First-principles data

Q: What does AM05 give for MoMnAs (space group P4/nmm) (remark: doubtful: it includes the strain energy of another functional's geometry)?
A: The E − E(F-43m ordering) is 294.4 meV atom⁻¹.

Q: What does mBEEF give for NaLuRhSb (space group P4222) (remark: doubtful: it includes the strain energy of another functional's geometry)?
A: The E − E(F-43m ordering) is 203.5 meV atom⁻¹.

Q: What does DFT-HSE06 give for AuSnSb (space group P4/nmm) (remark: doubtful: it includes the strain energy of another functional's geometry)?
A: The E − E(F-43m ordering) is 25.41 meV atom⁻¹.

Task: estimate the WC result for SnSiO4 (space group P4122) (remark: doubtful: it includes the strain energy of another functional's geometry).
Answer: E − E(F-43m ordering) 27.97 meV atom⁻¹

Task: estimate the optB88-vdW result for NiAuCuIn (space group P42/mmc) (remark: doubtful: it includes the strain energy of another functional's geometry).
Answer: E − E(F-43m ordering) -4.164 meV atom⁻¹

Q: What does r2SCAN+rVV10 give for CaTiIrAl (space group P4/nmm) (remark: doubtful: it includes the strain energy of another functional's geometry)?
A: The E − E(F-43m ordering) is 100.7 meV atom⁻¹.

Task: estimate the optB86b-vdW result for MgZrCoIn (space group P4222) (remark: doubtful: it includes the strain energy of another functional's geometry).
Answer: E − E(F-43m ordering) 139.8 meV atom⁻¹

Task: estimate the PET-OMat-S (machine-learned potential) result for CsRbSnI6 (space group P4/nmm) (remark: doubtful).
Answer: E − E(F-43m ordering) -0.517 meV atom⁻¹

Task: estimate the BEEF-vdW result for LiZrCoPb (space group P42/mmc) (remark: doubtful: it includes the strain energy of another functional's geometry).
Answer: E − E(F-43m ordering) 150.9 meV atom⁻¹

Q: What does r2SCAN-L give for KRbLiHgF6 (space group P4/nmm) (remark: doubtful: it includes the strain energy of another functional's geometry)?
A: The E − E(F-43m ordering) is -0.906 meV atom⁻¹.

Q: What does DFT-r2SCAN give for HfCoPdIn (space group P42/mmc) (remark: doubtful: it includes the strain energy of another functional's geometry)?
A: The E − E(F-43m ordering) is 0.006 meV atom⁻¹.

Task: estimate the DFT-HSE06 result for RuFeCoGa (space group P-42m) (remark: doubtful: it includes the strain energy of another functional's geometry).
Answer: E − E(F-43m ordering) -23.05 meV atom⁻¹

Task: estimate the DFT-HSE06 result for PdAgZnAl (space group P4/nmm) (remark: doubtful: it includes the strain energy of another functional's geometry).
Answer: E − E(F-43m ordering) -19.72 meV atom⁻¹

Q: What does MS2 give for MgZrIrCo (space group P-43m) (remark: doubtful: it includes the strain energy of another functional's geometry)?
A: The E − E(F-43m ordering) is -7.246 meV atom⁻¹.

Q: What does BLYP give for AgSnBi (space group P-43m) (remark: doubtful)?
A: The E − E(F-43m ordering) is 4.110 meV atom⁻¹.

Task: estimate the optB88-vdW result for NaCaIrH6 (space group P4/nmm).
Answer: E − E(F-43m ordering) 6.979 meV atom⁻¹